Simulation summary

According to r²SCAN, Al4GaCu3Sr2 (#115) has a reflectance at 450 nm of 50 %, a reflectance at 550 nm of 66 %, a reflectance at 633 nm of 63 % and a reflectance at 650 nm of 62 %.
At the r²SCAN level, Ga3CuTi2 (#69) shows a reflectance at 450 nm of 43 %, a reflectance at 550 nm of 42 %, a reflectance at 633 nm of 45 % and a reflectance at 650 nm of 46 %.
At the r²SCAN level, Au6Pd2Y (#12) shows a reflectance at 450 nm of 49 %, a reflectance at 550 nm of 53 %, a reflectance at 633 nm of 57 % and a reflectance at 650 nm of 58 %.
At the r²SCAN level, Au5Sb (#123) shows a reflectance at 450 nm of 61 %, a reflectance at 550 nm of 67 %, a reflectance at 633 nm of 70 % and a reflectance at 650 nm of 70 %.
At the r²SCAN level, CuYSi3 (#10) shows a reflectance at 450 nm of 52 %, a reflectance at 550 nm of 55 %, a reflectance at 633 nm of 55 % and a reflectance at 650 nm of 55 %.
According to r²SCAN, Ga2V2Nb (#12) has a reflectance at 450 nm of 54 %, a reflectance at 550 nm of 54 %, a reflectance at 633 nm of 54 % and a reflectance at 650 nm of 54 %.
According to r²SCAN, Bi2Pd7 (#136) has a reflectance at 450 nm of 56 %, a reflectance at 550 nm of 59 %, a reflectance at 633 nm of 62 % and a reflectance at 650 nm of 63 %.
At the r²SCAN level, BaNiO3-type TiBaS3 shows a reflectance at 450 nm of 25 %, a reflectance at 550 nm of 28 %, a reflectance at 633 nm of 33 % and a reflectance at 650 nm of 33 %.